Computed values

According to r²SCAN ΔSCF on r²SCAN+rVV10 geometries, a surface Si atom (bonded to 3 Si, and to N of the adsorbate; 0.4 Å below the adsorbate-free surface's top heavy atom; one of 3 alike) beside reacted Sn(NMe2)4 (split into C6H18N3Sn (on Si) and C2H6N (on Si)) on clean Si(100)-p(2×2) with buckled dimers (coverage 0.85 per nm²) (remark: its lab check passed, but had no case like this; other products may be lower) has a Si 2p3/2 BE (vs. E_vac of the adsorbate-free surface, one-point calibration to experiment) of 104.87 eV, a ΔEB(Si 2p3/2) relative to the substrate line of 0.63 eV, a Si 2p3/2 CLS in the initial-state approximation, relative to the substrate peak of 0.48 eV and a Si 2p3/2 final-state shift vs. the substrate line of 0.15 eV.